{"compound": "Ga2O6ScY", "space_group": "P-3", "method": "MACE-MPA-0 (machine-learned potential)", "transverse sound velocity v_t of the polycrystalline aggregate [km/s]": 3.896, "Debye temperature (elastic) [K]": 566.1}
{"compound": "AlGe2La", "space_group": "Cmcm", "system": "(001) slab, 9.4 Å film", "method": "r²SCAN", "surface formation energy [J/m^2]": 0.49}